Calculated properties

According to LDA, B3 OZn (-4.5% (110) biaxial strain) has a lowest ω_opt(Γ) (< 0 if imaginary) of 426.9 cm-1.
At the PBE level, O4SiSn (Cmmm) (+0.8% (100) biaxial strain) shows a lowest ω_opt(Γ) (< 0 if imaginary) of 145.6 cm-1 and an average ε∞ of 4.219.
At the PET-OMAD-S (machine-learned potential) level, In5AsSb4 (P4/mmm) shows a lowest ω_opt(Γ) (< 0 if imaginary) of -26.03 cm-1.
At the PBEsol level, Li2S3 (Cmc21) shows a lowest ω_opt(Γ) (< 0 if imaginary) of 62.83 cm-1, an average ε∞ of 5.887 and a zero-frequency electronic refractive index (directional average) of 2.426.
At the PBEsol level, InLaN6Sc4 (C2/m) shows a lowest ω_opt(Γ) (< 0 if imaginary) of 57.36 cm-1.
At the MACE-MPA-0 (machine-learned potential) level, As2Fe2LiZn (P4mm) shows a lowest ω_opt(Γ) (< 0 if imaginary) of 100.6 cm-1.
According to PBEsol, alpha-F2Pb (Pnma) has a lowest ω_opt(Γ) (< 0 if imaginary) of 22.74 cm-1, an average ε∞ of 3.704 and a zero-frequency electronic refractive index (directional average) of 1.925. Measurements on it find a refractive index of 1.83 (orthorhombic, powder, average index). Measurements on F2Pb (fluorite, Fm-3m) find an electronic permittivity of 2.9 (approximate value).
At the MEAM (force field) level, rock-salt NTi (sheared by +3.6% between the [110] and [001] axes) shows a lowest ω_opt(Γ) (< 0 if imaginary) of 461.5 cm-1.
According to PET-OMAD-S (machine-learned potential), BiInSr (P63/mmc) has a lowest ω_opt(Γ) (< 0 if imaginary) of -32.47 cm-1.
At the r2SCAN level, KNi2Se2 (I4/mmm) (+2% (001) biaxial strain) shows a lowest ω_opt(Γ) (< 0 if imaginary) of -35.50 cm-1.
At the PBEsol level, CaLa3As3S (P-6m2) shows a lowest ω_opt(Γ) (< 0 if imaginary) of -35.76 cm-1.
According to PET-MAD-S 1.6 (machine-learned potential), a sheet of SnZnTe2 (+3% biaxial strain in its plane) has a lowest ω_opt(Γ) (< 0 if imaginary) of 25.83 cm-1.
According to PBE, a sheet of GeAsSe (+2% uniaxial strain in its plane, at right angles to a shortest lattice vector, other dimensions held) has a lowest ω_opt(Γ) (< 0 if imaginary) of 27.76 cm-1.
According to PBEsol, Ba2O6TiZr (P4/mmm) (-0.5% (100) biaxial strain) has a lowest ω_opt(Γ) (< 0 if imaginary) of -285.7 cm-1.
At the PET-MAD-S 1.6 (machine-learned potential) level, LaNbSi2 (Pmn21) shows a lowest ω_opt(Γ) (< 0 if imaginary) of 96.51 cm-1.
At the LDA level, GeS2 (I-42d) (in the SiS2 lattice) shows a lowest ω_opt(Γ) (< 0 if imaginary) of 101.3 cm-1 and an average ε∞ of 7.103.
At the PBE level, Al5As2P3 (R3m) shows a lowest ω_opt(Γ) (< 0 if imaginary) of 60.27 cm-1.
At the SevenNet-l3i5 (machine-learned potential) level, Fe2Ni8PdPt (Pm) shows a lowest ω_opt(Γ) (< 0 if imaginary) of 74.81 cm-1.
At the EAM (force field) level, Ag2CuAl (P4/mmm) (at 4 GPa) shows a lowest ω_opt(Γ) (< 0 if imaginary) of 114.8 cm-1.
At the PET-OMat-S (machine-learned potential) level, Cu2S4TiZn (I-4) shows a lowest ω_opt(Γ) (< 0 if imaginary) of 72.72 cm-1.
At the PBEsol level, MoAl2 (I4/mmm) shows a lowest ω_opt(Γ) (< 0 if imaginary) of 247.7 cm-1.
At the r2SCAN level, AsNb2O10Ta (Amm2) shows a lowest ω_opt(Γ) (< 0 if imaginary) of 60.46 cm-1.
At the r2SCAN+rVV10 level, GaIn3S2Se2 (P3m1) (-2% (0001) biaxial strain) shows a lowest ω_opt(Γ) (< 0 if imaginary) of 19.66 cm-1.
At the PBEsol level, PbSnSSe (Pmm2) (+4.5% shear strain between [010] and [100]) shows a lowest ω_opt(Γ) (< 0 if imaginary) of 29.59 cm-1.